First-principles data

Formula  Symmetry  Method  Result
PrNi2In  Pmma  r2SCAN meta-GGA  ωp 3.62 eV; rms band velocity at the Fermi level 4.20 ×10⁵ m/s; ρ·λ 17.0 ×10⁻¹⁶ Ω m²; lowest free-carrier plasma energy 3.15 eV; ωp,max 3.93 eV; ρλ product along the best axis 14.6 ×10⁻¹⁶ Ω m²
AuSbS3  P2_1/c  r2SCAN+rVV10  elastic tensor component C46 -3.5 GPa
ScCuAgIn  F-43m  r2SCAN meta-GGA  atomic volume 18 Å^3/atom
Rb2TlBiO4  I-4  r2SCAN meta-GGA  energy offset between the first and second valence bands 1.96 eV
MgHfMoO6  P4_2nm  r2SCAN shifted to the HSE06 gap  refractive index in the long-wavelength limit 2.31; optical dielectric constant 5.35; real refractive index (589 nm) 2.44; long-wavelength refractive-index anisotropy 0.075; birefringence (λ = 589 nm) 0.068; V-number 13
Pd8Zn2As  Immm  r2SCAN meta-GGA  lightness in the CIE L*a*b* color space 82; CIE a* 0.00; colour coordinate b* 5; CIE 1976 a,b chroma 5
ZrGa2  Cmmm  r2SCAN meta-GGA  mean net atomic charge of Zr from Bader analysis 1.24 e; mean net atomic charge of Ga from Bader analysis -0.62 e
Sc2RhZn  P4/mmm  r2SCAN meta-GGA  heat of formation -0.7 eV atom⁻¹